Computed values

1. a-InGaZnO4 cooled at a rate of 270 × 10¹² K/s, O atom (neighbours Ga at 1.84 Å (which has 4 O), In at 2.05 Å (4 O), In at 2.20 Å (6 O)), defect-free, quenched sample 2, 1 eV broadening, energy scale calibrated to ZnO's measured peak: r²SCAN with a full core hole (remark: such values missed their lab check; a learned potential made the glass) O K-edge absorption onset at a cross section of 0.25 Mb 531.82 eV, intensity-weighted mean energy of the O K-edge absorption (528–548 eV) 538.34 eV, location of the 1st of 3 maxima in the O K-edge absorption cross-section 534.5 eV, energy of the 2nd of 3 peaks in the O K-edge XANES 538.4 eV, O K-edge XANES peak position (peak 3 of 3) 545.9 eV